## Ti4Ni3Rh (#166)
DFT-r2SCAN results
imaginary part of the dielectric constant due to interband transitions at 0.5 eV: 111
imaginary part of the dielectric constant due to interband transitions at 0.75 eV: 63
imaginary part of the dielectric constant due to interband transitions at 1 eV: 39
imaginary part of the dielectric constant due to interband transitions at 1.25 eV: 25
imaginary part of the dielectric constant due to interband transitions at 1.5 eV: 16
imaginary part of the dielectric constant due to interband transitions at 2 eV: 9.8

## TiVW (#2)
DFT-r2SCAN results
plasma energy ħω_p: 4.47 eV
rms Fermi velocity ⟨v_F²⟩^(1/2): 3.29 ×10⁵ m/s
ρ·λ: 8.93 ×10⁻¹⁶ Ω m²
ω_p,min: 3.54 eV
largest principal plasma frequency: 5.30 eV
electrical resistivity times electron mean free path (ρ·λ) for transport along the best axis: 6.62 ×10⁻¹⁶ Ω m²

## BaYGa3O7 (#35)
DFT-r2SCAN results
modulus of rigidity (G): 41.8 GPa
Young's modulus: 110 GPa
Poisson's ratio: 0.32
ρ: 5.27 g/cc
bulk modulus (K): 102 GPa
universal anisotropy factor A_U: 1.1

## Ti6TaPt5 (#10)
DFT-r2SCAN results
V/N: 15.8 Å^3/atom

## Pd6CuBi (P4/mmm)
DFT-r2SCAN results
bulk elastic modulus: 157 GPa

## La3Ag2Ga9 (#71)
DFT-r2SCAN results
imaginary part of the dielectric constant due to interband transitions at 0.5 eV: 84
imaginary part of the dielectric constant due to interband transitions at 0.75 eV: 52
imaginary part of the dielectric constant due to interband transitions at 1 eV: 39
imaginary part of the dielectric constant due to interband transitions at 1.25 eV: 31
imaginary part of the dielectric constant due to interband transitions at 1.5 eV: 32
imaginary part of the dielectric constant due to interband transitions at 2 eV: 28

## RuN2 (#58)
DFT-r2SCAN results
imaginary part of the dielectric constant due to interband transitions at 0.5 eV: 54
imaginary part of the dielectric constant due to interband transitions at 0.75 eV: 36
imaginary part of the dielectric constant due to interband transitions at 1 eV: 26
imaginary part of the dielectric constant due to interband transitions at 1.25 eV: 26
imaginary part of the dielectric constant due to interband transitions at 1.5 eV: 27
imaginary part of the dielectric constant due to interband transitions at 2 eV: 26

## ZnCrSiO5 (#2)
r2SCAN+U results
mean Zn Bader volume: 9.7 Å3
mean Cr Bader volume: 6.7 Å3
mean Si Bader volume: 2.8 Å3
mean O Bader volume: 13.2 Å3